PET-OMAD-S (machine-learned potential) predicts that AlIn3PSb3 (R3m) has a formation energy of -0.1 eV per atom.
GGA-PBEsol predicts that Sn3Y4La2O2 (I4/mmm) has a formation energy of -1.6 eV per atom.
r²SCAN predicts that Zn5MnHf6 (Immm) has a formation energy of -0.2 eV per atom.
GGA-PBEsol gives HgRb (P-1) a formation energy of -0.2 eV per atom.
MACE-MPA-0 (machine-learned potential) gives a 2D form of Ta2HfTe6 (C2/m) (1-layer-thick film) (remark: doubtful: it includes the strain energy of another functional's geometry) a formation energy of -0.5 eV per atom.
GGA-PBEsol gives orthorhombic TiCaO3 (Pnma) a formation energy of -3.3 eV per atom. Experimentally, it has a formation enthalpy of -1660.6 kJ/mol (298 K).
SevenNet-0 (machine-learned potential) predicts that GaAl2Ni3Gd3 (Amm2) has a formation energy of -0.6 eV per atom.
GGA-PBEsol predicts that WCr2MnO8 (Cmmm) (remark: not the ground state) has a formation energy of -2.0 eV per atom.
r²SCAN predicts that TiSb4 (Cmmm) has a formation energy of -0.1 eV per atom.
optB86b-vdW gives Al3CuRu2 (P4/nmm) (remark: doubtful: it includes the strain energy of another functional's geometry) a formation energy of -0.5 eV per atom.
r²SCAN predicts that Sc2C (P-3m1) has a formation energy of -0.6 eV per atom.
SevenNet-0 (machine-learned potential) predicts that Ni2PtMo (I-4m2) (remark: doubtful: it relaxed to a cell whose proportions differ from the given one's by over 8%) has a formation energy of -0.3 eV per atom.
GGA-PBEsol gives Al6Ga4PdAgLi6 (P-62m) a formation energy of -0.3 eV per atom.
OFR2 predicts that Ni5Ti (F-43m) has a formation energy of -0.2 eV per atom.
HSE predicts that VNaCs2O4 (P21/m) has a formation energy of -2.2 eV per atom.
r²SCAN predicts that K2LiSb (Cmcm) has a formation energy of -0.6 eV per atom.
r2SCAN+D3(BJ) predicts that SrS2O6 (R3) has a formation energy of -1.9 eV per atom.
vdW-DF3-opt1 gives Ca3Cu6As3SbP2 (P31m) (remark: doubtful: it includes the strain energy of another functional's geometry) a formation energy of -0.4 eV per atom.
SOGGA predicts that Hf5TiSi4 (P4/m) has a formation energy of -0.9 eV per atom.
r²SCAN predicts that CdPb3S4 (Pm-3m) has a formation energy of -0.6 eV per atom.
DFT-LDA predicts that RbCsAs3 (Fmmm) has a formation energy of -0.5 eV per atom.
r²SCAN predicts that RhIr3Ca2 (R-3m) has a formation energy of -0.5 eV per atom.
r2SCAN+D3(BJ) gives a sheet of HfTiV2Se8 (C2/m) (1 layer) a formation energy of -1.0 eV per atom.
PET-OMAD-S (machine-learned potential) gives Li2Rb3I5 (Immm) a formation energy of -1.5 eV per atom.
GGA-PBEsol gives KAgCl3 (C2/c) a formation energy of -1.1 eV per atom.
r²SCAN gives ScTe2 (Immm) a formation energy of -1.1 eV per atom.
r2SCAN-L gives Y2Mg6Ca (P6/mmm) (remark: doubtful: it includes the strain energy of another functional's geometry) a formation energy of -0.1 eV per atom.
r2SCAN+D3(BJ) predicts that AlInSe3 (Cmc21) has a formation energy of -0.8 eV per atom.
r²SCAN predicts that Bi3AsSe3 (P21/m) has a formation energy of -0.3 eV per atom.
SevenNet-l3i5 (machine-learned potential) predicts that AgYLaCa (P4mm) has a formation energy of -0.2 eV per atom.
r²SCAN gives Ba2SiTeS3 (Cc) a formation energy of -1.7 eV per atom.
r²SCAN gives Cs5CuSb2 (R-3m) a formation energy of -0.5 eV per atom.